Task: estimate the DFT-PBEsol result for a (100)-oriented surface of PtAl2 (platinum dialuminide) (space group I4/mcm, #140) (9.1 Å thick film) (remark: doubtful).
Answer: N(E) within ~0.2 eV of EF 0.442 states/eV per atom

Task: estimate the DFT-PBE result for a (100)-oriented surface of ordered Ta0.5Nb0.5As0.5P0.5 (space group Imm2, #44) (8.4 Å thick film).
Answer: N(E) within ~0.2 eV of EF 0.600 states/eV per atom

Task: estimate the DFT-PBEsol result for a (010)-oriented surface of NbTiSi4 (space group Amm2, #38) (7.0 Å thick film).
Answer: N(E) within ~0.2 eV of EF 0.513 states/eV per atom

Q: What does PBE+D3 give for a (100)-oriented surface of GaIn2NSb2 (space group I-4m2, #119) (4.1 Å thick film) (remark: doubtful)?
A: The N(E) within ~0.2 eV of EF is 0.112 states/eV per atom.

Q: What does PBE+D3(BJ) give for an ultrathin sheet of WNbS3Se (space group C2/m, #12) (thickness of 2 layers)?
A: The N(E) within ~0.2 eV of EF is 0.554 states/eV per atom.

Task: estimate the DFT-PBEsol result for MnNi2Al (space group Fm-3m).
Answer: N(E) within ~0.2 eV of EF 0.665 states/eV per atom, average Fermi velocity 4.263 10⁵ m/s, spin polarization near the Fermi level -32.98 % and largest local magnetic moment (spin contribution) 3.260 μ_B

Task: estimate the DFT (r2SCAN) result for a (100)-oriented surface of Co2C (dicobalt carbide) (space group Pnnm, #58) (10.8 Å thick film).
Answer: N(E) within ~0.2 eV of EF 0.670 states/eV per atom, spin polarization near the Fermi level -45.14 % and largest local magnetic moment (spin contribution) 1.299 μ_B

Task: estimate the AM05 result for a (11-20)-oriented surface of Nb4CNS2 (space group P-3m1, #164) (8.3 Å thick film).
Answer: N(E) within ~0.2 eV of EF 0.554 states/eV per atom

Q: What does SCAN give for In (space group Im-3m)?
A: The N(E) within ~0.2 eV of EF is 0.453 states/eV per atom and the average Fermi velocity is 15.22 10⁵ m/s.

Q: What does DFT-PBE give for a (10-10)-oriented surface of NbVC2 (space group R-3m, #166) (4.4 Å thick film)?
A: The N(E) within ~0.2 eV of EF is 0.534 states/eV per atom.

Task: estimate the DFT-PBE result for a (110)-oriented surface of GaRhLi2 (space group F-43m, #216) (6.3 Å thick film).
Answer: N(E) within ~0.2 eV of EF 0.247 states/eV per atom

Q: What does DFT (LDA) give for a (111)-oriented surface of Sn2Au (space group Fm-3m, #225) (15.3 Å thick film) (remark: doubtful)?
A: The N(E) within ~0.2 eV of EF is 0.538 states/eV per atom.

Task: estimate the DFT (r2SCAN) result for a (110)-oriented surface of Au4Cr (space group I4/m, #87) (4.6 Å thick film).
Answer: N(E) within ~0.2 eV of EF 0.413 states/eV per atom, spin polarization near the Fermi level 36.63 % and largest local magnetic moment (spin contribution) 3.892 μ_B

Q: What does DFT (r2SCAN) give for PbGeSi4 (space group P3m1)?
A: The N(E) within ~0.2 eV of EF is 0.083 states/eV per atom.

Q: What does DFT (r2SCAN) give for a (001)-oriented surface of α-CrSr2O4 (space group I4/mmm, #139) (12.5 Å thick film)?
A: The N(E) within ~0.2 eV of EF is 0.427 states/eV per atom, the spin polarization near the Fermi level is 100 % and the largest local magnetic moment (spin contribution) is 1.651 μ_B.

Task: estimate the DFT-PBEsol result for a (110)-oriented surface of WTiGe2Si2 (space group F222, #22) (8.2 Å thick film).
Answer: N(E) within ~0.2 eV of EF 0.583 states/eV per atom

Q: What does DFT-PBE give for a (100)-oriented surface of ordered W0.5Mo0.5Si2 (space group C2/m, #12) (15.6 Å thick film)?
A: The N(E) within ~0.2 eV of EF is 0.289 states/eV per atom.

Q: What does DFT (LDA) give for a (110)-oriented surface of VScGe4 (space group F222, #22) (6.5 Å thick film)?
A: The N(E) within ~0.2 eV of EF is 0.591 states/eV per atom.

Q: What does DFT (r2SCAN) give for a (111)-oriented surface of YB6 (yttrium hexaboride) (space group Pm-3m, #221) (7.0 Å thick film) (remark: doubtful)?
A: The N(E) within ~0.2 eV of EF is 0.078 states/eV per atom.

Task: estimate the DFT (LDA) result for a sheet of MoSeTe (space group P21/m) (5 layers).
Answer: N(E) within ~0.2 eV of EF 0.369 states/eV per atom

Task: estimate the DFT (r2SCAN) result for NiAs-type nickel bismuthide (space group P63/mmc, #194).
Answer: N(E) within ~0.2 eV of EF 0.599 states/eV per atom and average Fermi velocity 6.550 10⁵ m/s

Q: What does DFT-PBEsol give for a (110)-oriented surface of NiPtGeSi (space group Pmm2, #25) (4.7 Å thick film)?
A: The N(E) within ~0.2 eV of EF is 0.294 states/eV per atom.

Task: estimate the DFT (r2SCAN) result for a (001)-oriented surface of VHfN2 (space group Pmmn, #59) (5.1 Å thick film).
Answer: N(E) within ~0.2 eV of EF 0.729 states/eV per atom

Q: What does MS2 give for the (111) surface of LiAu3 (space group Pm-3m) (6.9 Å film) (remark: doubtful)?
A: The N(E) within ~0.2 eV of EF is 0.383 states/eV per atom.